Simulation summary

Formula	Symmetry	System	Theory	Remark	Result
cubic AlAs	F-43m, #216	in tension along [210], other stresses relaxed	DFT-r2SCAN	not checked against measurements	ε<sub>eng</sub> at peak tensile stress 27.5 %
Si solute at the Σ5 (310)[001] STGB in bcc W	-	interstitial, 6.3 solute atoms per nm²	LAK + Landauer transport	the same calculation in r2SCAN missed its lab check on pure metals' clean boundaries; the solute changed the boundary's structure; may not be converged	solute-induced increase in specific grain boundary resistance 0.58 fΩ m²; specific resistance 1.86 fΩ m²; mean probability of electron backscattering at the interface 58.8 %; area-normalised Landauer conductance, G/A 0.3156 ×10¹⁵ S/m²
interstitial Ca in a-Si:H with 10 at.% H	-	charge +2, mean over cells	HSE06 on r2SCAN geometries	not checked against measurements; a learned potential made the glass; a saddle is unconfirmed; a lower path may be missing	diffusion barrier for 10 Å of travel starting at the global-minimum site 2.25 eV
V_O–S pair near the amorphous Al<sub>2</sub>O<sub>3</sub>/β-Ga<sub>2</sub>O<sub>3</sub>(-201) heterointerface	-	1.1 Å into the amorphous Al2O3 from interface 1	DFT-HSE06	one site in one model; a metastable level; the glass itself may hold the carrier; includes a wider rearrangement of the stack; this method missed its lab check	thermodynamic transition level ε(+3/+2) relative to the β-Ga<sub>2</sub>O<sub>3</sub> VBM 0.96 eV
La at the Cu(111)/Ru(0001) coincidence interface	-	most stable site, one solute atom per 0.72 nm², matched at 13:12 surface cells, rotated by 16.1°, Ru strained by -2.7% and -2.7%	DFT-r2SCAN	an idealized interface, with no sites tried inside the Ru	nearest Ru neighbor distance of the La solute 2.44 Å; nearest Cu neighbor distance of the La solute 2.73 Å; La solute charge from Bader analysis 1.12 e; atomic volume of the La solute (Voronoi) 15.3 Å³
monoclinic ZrO2	P21/c	Hg on Zr's site, charge -1, spin 1/2, about C1 symmetry, nucleus: Zr with 7 O at 2.01 to 2.33 Å, 4.67 Å from the atom with the most spin	r2SCAN on HSE06 geometries	this charge is never the stable one; the isotropic part is numerically unsure by about 3 MHz; the isotropic part lacks core polarization; in a test radical the isotropic part was over 25% off the all-electron value	a<sub>iso</sub>(⁹¹Zr) -13.9 MHz
a-In-Ga-O (cation ratio In:Ga = 3:1)	-	Ga atom (bonded to 5 O; to 4 O without the defect; 3.67 Å from the defect) at an O vacancy (charge +2; the missing O was bonded to 2 In and 2 Ga; nearest metals Ga at 2.3 Å, In at 2.3 Å, Ga at 2.4 Å, In at 2.6 Å and Ga at 3.4 Å)	DFT-r2SCAN	such values missed their lab check; a learned potential made the glass; includes a lasting rearrangement of the glass	nuclear quadrupole coupling constant C_Q of ⁷¹Ga 12.1 MHz; electric field gradient asymmetry parameter 0.83
Zn/Ge co-doped zinc-blende GaN (12.5% Zn and 12.5% Ge, as fractions of cation sites)	-	stress-free, one quasi-random Ga36Zn6Ge6N48 cell	HSE06 on r2SCAN+rVV10 geometries	not checked against measurements	ΔE<sub>VBM</sub> with respect to the wurtzite phase (aligned at anion sites) -0.27 eV; conduction-band offset relative to the wurtzite phase, aligned at the anions -0.05 eV
bare Al(111)	-	ordered monolayer of the sulfonic acid C8H18O3S (R-SO3H → RSO3* + ½ H2, R = octyl), 3.63 molecules per nm², 1 per cell	optB88-vdW on rev-vdW-DF2 geometries	not checked against measurements; noisy by about 0.05 eV	surface work function prior to functionalisation 4.23 eV
a-Ga-Zn-O (cation ratio Ga:Zn = 1:5)	-	Ga atom (bonded to 4 O; 3.76 Å from the defect) at an O vacancy with one H 2.5 Å away (charge -1; as H on metal; the missing O was bonded to 1 Ga and 3 Zn; the metals nearest to the vacant site are Ga at 1.6 Å, Zn at 1.6 Å, Zn at 1.7 Å, Zn at 2.5 Å and Ga at 3.2 Å)	LAK on r2SCAN geometries	such values missed their lab check; a learned potential made the glass; metals trap two of the electrons, and in HSE06 such forms are almost never as stable as charge +1	nuclear quadrupole coupling constant C_Q of ⁷¹Ga -11.8 MHz
single In_N substitution in the top atomic plane of the N-terminated (10-11) surface of ε-TaN	-	In relaxes off the site	rev-vdW-DF2	metastable, as the impurity lies lower away from the site	height of the indium atom over the uppermost atoms of the pristine surface 1.31 Å; shift of In from its lattice site 1.93 Å; distance from the indium atom to its nearest nitrogen neighbor 2.54 Å; distance from the indium atom to its nearest tantalum neighbor 3.00 Å; Bader charge of the indium atom 0.01 e; Δr<sub>max</sub> (host atoms) 0.11 Å
N vacancy with 2 F atoms added near the interface between Si<sub>3</sub>N<sub>4</sub> and the polar faces of GaN	-	1.2 Å into the amorphous Si3N4 from interface 1, the Ga face, (0001), of GaN against Si3N4	DFT-HSE06	one site in one model; not checked against measurements	ΔE(passivation) with F<sub>2</sub> molecules as the source or sink of atoms, for ε<sub>F</sub> at midgap in GaN (negative values exothermic) -8.49 eV; passivation reaction energy (negative if exothermic) from 2 HF, releasing H2 (Fermi level at mid-gap of GaN) -2.68 eV